{"formula": "H-terminated Si(111) (one H per top Si atom) with 5.2 H per nm² additionally adsorbed", "case": "1.15 nm² cell", "xc": "HSE06//r2SCAN+rVV10", "remark": "a rebuilt layer, which a real surface needn't reach; r2SCAN+rVV10 missed its lab check on level shifts", "highest occupied level of the slab (relative to vacuum) [eV]": -5.28, "lowest unoccupied level of the slab (relative to vacuum) [eV]": -3.46}
{"formula": "β-Si3N4(0001) slab covered with 6.0 F/nm² and 6.0 NH/nm²", "case": "etch step (*N)2(*NH)SiF + HCl(g) → (*N)2SiClF···*NH2 (HCl adding across the Si-N back bond (to *NH)), 1.50 nm² cell", "xc": "r2SCAN+rVV10", "remark": "one edge is a state of the slab's back", "highest occupied level of the slab (before the step, relative to vacuum) [eV]": -6.26, "lowest unoccupied level of the slab (before the step, relative to vacuum) [eV]": -1.67}
{"formula": "amorphous SiO2 slab terminated with OH at an areal density of 4.1 nm⁻²", "case": "etch step (*O)SiF3 + H2(g) → *OH + SiHF3(g) (H2 breaking the last Si-O back bond; once the site has reacted with 2 HF), at the Si that starts bonded to F at 1.56, F at 1.57, F at 1.57 and O at 1.60 Å, whose 1.60 Å bond breaks, 1.45 nm² cell", "xc": "r2SCAN+rVV10", "remark": "one patch of a glass that a learned potential made; one site of one small amorphous model; the surface is metastable, as it has a lower form", "highest occupied level of the slab (before the step, relative to vacuum) [eV]": -8.19, "lowest unoccupied level of the slab (before the step, relative to vacuum) [eV]": -1.76, "change in the cell's outward dipole (at the transition state, from the surface before the step) [e Å]": -0.34}
{"formula": "a-HfO2 (initially 6.7 OH/nm²) with 0.8 OH/nm² replaced by F", "case": "1.20 nm² cell", "xc": "HSE06//r2SCAN+rVV10", "remark": "one patch of a glass that a learned potential made", "highest occupied level of the slab (relative to vacuum) [eV]": -6.67, "lowest unoccupied level of the slab (relative to vacuum) [eV]": -1.29}